DFT results

a single Cu adatom at a B step (with a triangular microfacet) of Pd(111) by transition-state theory on RPBE with PBEsol's prefactor (remark: the same calculation in r2SCAN+rVV10 missed its lab check on barriers; the slab's magnetism may be an artefact; only a scale, as the barrier is under 3 kT) → terrace site-to-site jump frequency per path at 250 °C 2.3e+11 s⁻¹, terrace site-to-site jump frequency per path at 400 °C 3.8e+11 s⁻¹
amorphous Ga-Zn oxide (Ga:Zn = 2:1), O atom (bonded to 2 Ga and 1 Zn; 3.03 Å from the defect) at an O vacancy (charge 0; the missing O was bonded to 2 Ga and 2 Zn; nearest metals Zn at 1.6 Å, Zn at 1.6 Å, Ga at 1.9 Å, Ga at 2.5 Å and Ga at 3.5 Å) by DFT (r2SCAN) (remark: such values missed their lab check; a learned potential made the glass) → ¹⁷O quadrupolar coupling constant C_Q 5.14 MHz, η (EFG) 0.82
sinoite (Si2N2O), Mo_i migration, path: the lowest for long-range travel along one line, charge +2 by DFT (PBEsol) (remark: a rival form or path lies close; not checked against measurements) → pressure derivative of the migration barrier, dE_m/dP -0.3 Å³
amorphous oxide of In and Ga in the atomic ratio 1:2, Ga atom (bonded to 4 O; 2.38 Å from the defect) at interstitial H (charge +1; as a hydroxyl; nearest metals Ga at 2.4 Å, Ga at 2.5 Å, In at 2.6 Å, Ga at 2.9 Å and In at 3.3 Å) by DFT (r2SCAN) (remark: not checked against measurements; a learned potential made the glass; includes a lasting rearrangement of the glass; without the cell's charged background, about 0.2 eV higher per unit of positive charge; with the core hole its sign may differ) → initial-state chemical shift of the Ga 1s binding energy from its mean in the defect-free film 0.02 eV, Ga 1s binding energy shift without final-state effects, relative to the same atom in the absence of the defect 0.01 eV
AlN(0001) with 0.75 F per top-layer Al atom, surface Al atom (bonded to 3 N; 2.0 Å below the adsorbate-free surface's top heavy atom) beside intact adsorbed HNMe2, θ = 1.00 nm⁻² by HSE06 ΔSCF on r²SCAN+rVV10 geometries (remark: its lab check passed, but had no case like this; the slab has an unscreened polarization field; the slab's own field lowers the top's lines by roughly 0.55 eV against the substrate's; its calibration, in a metal, may not carry over; a bond of the surface opens) → Al 2p3/2 binding energy (referenced to the vacuum level of the adsorbate-free surface, calibrated to one measured line) 80.76 eV
HfI4* + H* -> HfI3* + HI* on Hf/N-terminated HfN (100) by rev-vdW-DF2 (remark: freeing the products takes more than this barrier; a reactant or product has no intact minimum) → hafnium-iodine distance in the activated complex (bond being broken) 4.86 Å, I-H separation at the saddle point for the nascent bond 1.79 Å, transition-state imaginary-mode wavenumber with immobile slab atoms, sign dropped 84 cm-1, q_Bader(ads) at the TS -0.90 e, zero-point energy contribution to the forward activation barrier -0.06 eV
a-InGaZnO (In:Ga:Zn = 3:2:1), O atom (neighbours Ga at 1.83 Å (which has 4 O), In at 2.06 Å (5 O), In at 2.25 Å (6 O); H at 2.07 Å; 2.07 Å from the defect) at an O vacancy holding one H (charge -1; as H on metal; the missing O was bonded to 2 In and 2 Ga; nearest metals Ga at 1.6 Å, Ga at 1.7 Å, In at 2.5 Å, In at 2.9 Å and In at 3.5 Å) by HSE06 on r²SCAN geometries (remark: such values missed their lab check; a learned potential made the glass; metals trap two of the electrons, and in HSE06 such forms are almost never as stable as charge +1; includes a lasting rearrangement of the glass) → ¹⁷O quadrupolar coupling constant C_Q 7.03 MHz, η (EFG) 0.24
yttrium aluminum nitride YAl3N4 (Cm), Er-for-Y substitution, ordered alloy by DFT (r2SCAN) → net atomic charge of Er from Bader analysis, defect charge state 0 1.85 e